Crystal  Symmetry  Case  Method  Enthalpy of dissolution per Sc atom [eV]  Enthalpy of solution of Sc at saturation [eV]  Lattice volume change per dissolved scandium atom [Å^3]
MgHf5N6  C2/m  dilute Sc solute  DFT-r2SCAN  -2.98  -0.13  1.8